With r²SCAN, we obtain for an interstitial titanium atom in C [Fd-3m] (uncharged) a radial distance R of the 3 nearest C atoms from Ti of 1.82 Å, a harmonic titanium–carbon stretch constant for the 3 closest carbon atoms of 26.0 eV/Å², a Ti–C distance (4th nearest C atom) of 1.84 Å, a Ti–C stretching force constant for the 4th nearest C atom of 39.3 eV/Å², an interatomic distance r between Ti and its 5th–7th closest C atoms of 1.91 Å and a radial spring constant between titanium and the 5th to 7th closest carbon atoms of 17.7 eV/Å².
With HSE06, we obtain for Ti on C's site in 4H-SiC [P63mc] (4H polytype, hexagonal (h) C site, charge +2, Ti relaxed off the site, like an interstitial beside a vacancy) (remark: from a small supercell, whose images affect the defect strongly) a Ti–C distance (3rd to 4th nearest C among the neighbors of Ti and of its initial site) of 2.41 Å, a Ti–C bond-stretching force constant (3rd to 4th closest C atoms among the neighbours of Ti and of its original site) of 2.2 eV/Å², a Ti–Si distance (4th to 5th nearest Si among the neighbors of Ti and of its initial site) of 2.42 Å, a Ti–Si bond-stretching force constant (4th to 5th closest Si atoms among the neighbours of Ti and of its original site) of 8.2 eV/Å², a Ti–Si distance (6th nearest Si among the neighbors of Ti and of its original site) of 3.28 Å and a k_stretch(Ti–Si) for the 6th closest Si to Ti among those adjacent to it or to its initial site of -1.1 eV/Å².